DFT results

We ran DD-RSH-CAM on the neutral V_{Br} defect (site 3 of 3) in Cs5Nb2S4Br9 in Immm, orthorhombic (supercell size: 40 atoms) (remark: doubtful) and found that its computed widest gap in the density of states around EF is 3.480 eV.

When Ga2S2Te in I41md, tetragonal is calculated with HSEsol, the computed widest gap in the density of states around EF is 2.994 eV and the computed gap between the highest occupied and lowest unoccupied levels is 2.994 eV.

When the C_{P} defect in B4N3P in Amm2, orthorhombic (substituted fraction x = 1/8) is calculated with DFT (LDA), the computed widest gap in the density of states around EF is 0.515 eV and the computed gap between the highest occupied and lowest unoccupied levels is 0.000 eV.

We ran DFT-PBEsol on the Mo_{Ta} defect in TaCoSi in F-43m, cubic (substituted fraction x = 1/8) and found that its computed widest gap in the density of states around EF is 0.918 eV and its computed gap between the highest occupied and lowest unoccupied levels is 0.000 eV.

We ran r2SCAN+D3(BJ)-ATM+SOC on the Ge_{Sb} defect in Al6PAs4Sb in Pm, monoclinic (substituted fraction x = 1/4) and found that its computed widest gap in the density of states around EF is 0.842 eV and its computed gap between the highest occupied and lowest unoccupied levels is 0.000 eV.

We ran B3LYP on the P_{O} defect (next to 3 Sc and 1 Zn) in ScZnGaO4 in R3m, rhombohedral (substituted fraction x = 1/16) and found that its computed widest gap in the density of states around EF is 1.214 eV, its computed gap between the highest occupied and lowest unoccupied levels is 0.000 eV, its cell spin magnetic moment is 1 μ_B and its highest spin moment of any atom is 0.359 μ_B.

We ran DFT-PBEsol on boron substituting for zinc (site 1 of 2) in Zn3HgS4 in Pmn21 (16.7% B) and found that its computed widest gap in the density of states around EF is 1.028 eV and its computed gap between the highest occupied and lowest unoccupied levels is 0.000 eV.

When the S_{P} defect in InGaPSb in I212121, orthorhombic (substituted fraction x = 1/8) is calculated with DFT-HSE06, the computed widest gap in the density of states around EF is 0.806 eV and the computed gap between the highest occupied and lowest unoccupied levels is 0.000 eV.

When a neutral Ge vacancy (site 1 of 2) in Ge3SiC4 in P-6m2 (32-atom cell) is calculated with HSE06+D3(BJ) (remark: doubtful: the moment doesn't fit the electron count, so bands are partly filled on this k-mesh), the computed widest gap in the density of states around EF is 0.484 eV, the computed gap between the highest occupied and lowest unoccupied levels is 0.000 eV, the cell spin magnetic moment is 1.5 μ_B and the highest spin moment of any atom is 0.269 μ_B.

We ran revM06 on Tl2PbHfSe4 in C2/c, monoclinic and found that its computed widest gap in the density of states around EF is 2.360 eV and its computed gap between the highest occupied and lowest unoccupied levels is 2.360 eV.

We ran rVV10 on the Br_{I} defect (site 3 of 3) in NbOI3 (niobium oxytriiodide) in C2, monoclinic (8.33% Br doping) and found that its computed widest gap in the density of states around EF is 0.684 eV and its computed gap between the highest occupied and lowest unoccupied levels is 0.684 eV.

When Tl substituting for Cs in CsHIF7 in P-1 (1 in 4) is calculated with r2SCAN+SOC, the computed widest gap in the density of states around EF is 5.181 eV and the computed gap between the highest occupied and lowest unoccupied levels is 5.181 eV.

When Ca2OsInO6 in P21/c is calculated with HISS (remark: not the ground state), the computed widest gap in the density of states around EF is 3.075 eV, the computed gap between the highest occupied and lowest unoccupied levels is 3.075 eV and the highest spin moment of any atom is 1.782 μ_B.

When Cd2Zn2SeTe3 in P-4m2 is calculated with DFT (LDA), the computed widest gap in the density of states around EF is 0.509 eV and the computed gap between the highest occupied and lowest unoccupied levels is 0.509 eV.

We ran DFT-HSE06 on Bi substituting for Te (site 3 of 6) in Cd4Zn3SeTe6 in R3m (1 in 18) and found that its computed widest gap in the density of states around EF is 0.697 eV and its computed gap between the highest occupied and lowest unoccupied levels is 0.000 eV.

We ran DFT (LDA) on the neutral V_{H} defect (next to 6 H and 3 Lu) in LuH3 (lutetium trihydride) in P-3c1, trigonal (supercell size: 24 atoms) and found that its computed widest gap in the density of states around EF is 0.627 eV and its computed gap between the highest occupied and lowest unoccupied levels is 0.000 eV.